Computed values

compound & space group & system & method & remark & result \\
\hline
Sn₃C₃Si₂ & P3m1 & - & HSE06 & - & lowest zone-center optical phonon frequency (negative if imaginary) 53.42 cm^-1 \\
ZrTi & P3̄m1 & 2 + 2 superlattice & r2SCAN & - & mean density of states in a window of roughly ±0.4 eV centred on EF 1.147 states/eV per atom; directionally averaged bare plasma frequency 3.423 eV; ωp (basal plane) 3.747 eV; ħω_p,c 2.659 eV; orientation-averaged ρλ product 16.20 10⁻¹⁶ Ω m²; basal-plane ρλ 13.78 10⁻¹⁶ Ω m² \\
InAl₃Sb₄ & P4̄3m & - & mBEEF & - & calculated minimum direct energy gap 1.279 eV \\
Al₂PAs & P4̄m2 & - & HSE06 & - & calculated energy gap 1.93 eV \\
V6Mo3TiCr2 & Immm & - & LDA & - & calculated energy gap 0.00 eV \\
RbSrCO₃F & P6̄m2 & +2% biaxial strain in the (10-10) plane & r2SCAN+D3(BJ)-ATM & - & static εr 7.0 \\
Tl₂CdZnF₆ & Fm3̄m & - & HSE06 & - & formation enthalpy -2.17 eV per atom \\
PtTiCuAl & P4₂/mmc & - & optPBE-vdW & - & net magnetization 0.17 μB per atom \\
Ga₂TeSe & P6̄m2 & +1.2% uniaxial strain along [11-20] & vdW-DF2 & - & energy difference ΔE with respect to the unstrained lattice 0.687 meV per atom; uniaxial stress σ (positive in tension) 0.630 GPa \\
Na₂InSbIBr₅ & P1 & - & MACE-MPA-0 (machine-learned potential) & - & formation enthalpy -1.11 eV per atom \\
YTi₂Mn₃ & P4/mmm & - & PBEsol+DMFT & - & largest long-lived d-shell local moment in the paramagnetic state 1.297 Bohr magnetons; maximum instantaneous local moment of a d shell 2.330 Bohr magnetons; quasiparticle mass renormalization 2.141 \\
RhPt3 & Pmmm & - & r2SCAN & doubtful & average Fermi velocity 3.145 10⁵ m/s \\
Hf₂GeSiO₈ & Cmm2 & - & MACE-MPA-0 (machine-learned potential) & - & lowest zone-center optical phonon frequency (negative if imaginary) 102.0 cm^-1 \\
MgAu3B & Pm-3m & - & MACE-MPA-0 (machine-learned potential) & without LO-TO splitting & highest Γ-point phonon frequency 368 cm^-1 \\
RbScF2Br2 & P4/mmm & - & PBEsol & - & maximum zone-centre vibrational frequency of the computational cell 548.7 cm^-1 \\
In₅AlAs₂Sb₄ & P3m1 & +2% biaxial strain in the (0001) plane & r2SCAN & - & lowest zone-center optical phonon frequency (negative if imaginary) 25.17 cm^-1 \\